SrSi7P10 (space group P1, #1) was studied in r2SCAN meta-GGA, where its magnetic moment per atom equals 0.00 Bohr magnetons per atom.
Within the study of a defect (r2SCAN, against HSE06's band edges), an interstitial Cl atom in BaSi5PN9 (space group Cm, #8) is found to have a defect formation energy (DFE) with EF at the center of the band gap, under defect-favoring growth conditions of 5.50 eV and a formation energy of interstitial Cl at mid-gap, referenced to elemental Cl of 2.35 eV.